DFT results

Calculations on the reaction [C4H12NSi]* + Mo(cht)(CO)3 → [C4H12NSi]Mo(cht)(CO)2* + CO (Mo(cht)(CO)3 = tricarbonyl(cycloheptatriene)molybdenum) at a full inhibitor layer of bis(dimethylamino)dimethylsilane (bound by SiMe2(NMe2)2 + H* → SiC4H12N* + C2H7N; 2.1 per nm²) on a-SiO2 (4.1 OH/nm²) (A = 1.45 nm², P = 10 Pa) with transition-state theory on optB88-vdW//r²SCAN+rVV10 (remark: not checked against measurements; from a constrained structure, not a true saddle; one patch of a glass that a learned potential made; the reference layer relaxed to a lower form; the slab has a lower form; with estimated vibrations) yield a lg(r_net / s⁻¹) per site, competing pathways excluded, T = 150 °C of -8.7, a lg(r_net / s⁻¹) per site, competing pathways excluded, T = 250 °C of -7.3 and a lg(r_net / s⁻¹) per site, competing pathways excluded, T = 350 °C of -6.4.